First-principles data

Mg3S2Se [#186], at 2 GPa; TM; median photon energy of the optical transitions 6.918 eV
BaAs2Nb2O9 [#139]; rev-vdW-DF2; median photon energy of the optical transitions 5.324 eV
Cs4Sr2Cl4IBr3 [#38]; rSCAN; median photon energy of the optical transitions 9.548 eV
BeHg3SeTe3 [#38], at 2 GPa; TASK; median photon energy of the optical transitions 3.900 eV
AgAlO2 [P63/mmc]; DFT (LDA); median photon energy of the optical transitions 4.867 eV
potassium hexabromostannate (K2SnBr6) [#87], on the lattice of K2GeBr6; DFT-r2SCAN; median photon energy of the optical transitions 8.139 eV
ordered Hg0.5Mg0.5Te [#156]; DFT-PBEsol; median photon energy of the optical transitions 3.117 eV
ordered Cd0.25Zn0.75O [#166], +2% biaxial strain in the (0001) plane, other dimensions held; DFT-r2SCAN; median photon energy of the optical transitions 7.195 eV; energy relative to the unstrained structure 10.33 meV per atom; average in-plane stress (tensile positive) 7.442 GPa
CuBSSe [Cc]; DFT-r2SCAN; median photon energy of the optical transitions 5.409 eV
Zn2LuSbO6 [#12]; DFT-PBEsol; median photon energy of the optical transitions 8.161 eV
lutetium sulfide (Lu2S3) [#166]; DFT (LDA); median photon energy of the optical transitions 5.210 eV
HfSn2PtS8 [#156], +3.6% biaxial strain in the (0001) plane; DFT-r2SCAN; median photon energy of the optical transitions 4.444 eV
Bi2S3 [P21/m]; optPBE-vdW; median photon energy of the optical transitions 3.329 eV
NaZrPO5 [#15]; GAM; median photon energy of the optical transitions 9.132 eV
downeyite (selenium dioxide), -3.6% uniaxial strain along [100]; r²SCAN+D3(BJ); median photon energy of the optical transitions 7.227 eV; energy relative to the unstrained structure 1.709 meV per atom; uniaxial tensile stress (negative in compression) -0.865 GPa
yttrium chloride (YCl3) [#59]; mBJ; median photon energy of the optical transitions 10.41 eV